Simulation summary

Calculations on tungsten at the molybdenum position (W_{Mo}) in Al12Mo (Im-3, #204) (1 in 4) with r2SCAN (remark: doubtful) yield a density of states within about 0.4 eV of the Fermi level of 0.299 states/eV per atom.
With MACE-MPA-0 (machine-learned potential), we obtain for LaYSn2 (Pm) a volume of 30.1 Å³ per atom.
Calculations on a 2D form of W2NbS5Te (Cm, #8) (2 layers) with HSE06+D3(BJ) yield a theoretical band gap of 0.00 eV.
With SevenNet-l3i5 (machine-learned potential), we obtain for Cr2Ti2C3N (R-3m, #166) a formation energy of -0.63 eV per atom.
With r2SCAN, we obtain for a (010)-oriented slab of Al5P3As2 (about 8 Å thick ({110} on the underlying cubic axes), with Sb for the outermost As) an ionization potential of 5.64 eV.
With HSE06, we obtain for a (100)-oriented slab of ScY4Sb5 (about 14 Å thick ({310} on the underlying cubic axes)) a density of states within about 0.2 eV of the Fermi level of 0.095 states/eV per atom.
With r2SCAN+D3(BJ), we obtain for antimony at the selenium position (Sb_{Se}) (site 3 of 3) in Sn2ZrSe6 (P-3m1, #164) (1 in 24) a lattice constant a of 3.812 Å, a lattice constant c of 18.85 Å, a mean distance from the doped site to its 3 nearest neighbours of 2.910 Å and a change in volume per atom of 0.978 %.
With HSE06, we obtain for Ru6Hf2C (Fm-3m, #225) a theoretical band gap of 0.00 eV.
Calculations on TlCuTiTe3 (P21/m) with r2SCAN yield a formation energy of -0.56 eV per atom.
With r2SCAN, we obtain for lithium at the niobium position (Li_{Nb}) in B-niobium(V) oxide (C2/c, #15) (1 in 8) a theoretical widest gap near the Fermi level of 1.612 eV and a theoretical gap between filled and empty levels of 0.947 eV. As measured, undoped Nb2O5 (phase not stated) has a band gap of 3.4 eV (approximate).
With r2SCAN, we obtain for a neutral silicon-on-germanium antisite (Si_{Ge}) in TaTi3Ge2Si6 (C222, #21) (24-atom cell) a mean outward shift of the defect site's first shell of neighbours of -0.023 Å and a largest shift of a host atom of 0.047 Å.
Calculations on a neutral O interstitial in Cs2GeP2 (Ibam) (30-atom cell) with HSE06 yield a theoretical widest gap near the Fermi level of 2.009 eV and a theoretical gap between filled and empty levels of 2.009 eV.
With OFR2, we obtain for a neutral Rh vacancy in SrRh2SiGe (I4mm) (25-atom cell) a density of states within about 0.4 eV of the Fermi level of 0.361 states/eV per atom.
Calculations on a neutral sulfur interstitial (S_{i}) in Zn4Cd3S7 (Cm, #8) (28-atom cell, from the pure elements) with r2SCAN+D3(BJ)-ATM yield a formation energy of 1.54 eV.
Calculations on ScGdSi(100) (I4/mmm, #139) (8.3 Å film) with SevenNet-l3i5 (machine-learned potential) yield a surface energy of 1.00 J/m².
Calculations on ZnRh5W4(110) (P4/mmm, #123) (7.8 Å film) with PBEsol yield a surface energy of 3.21 J/m².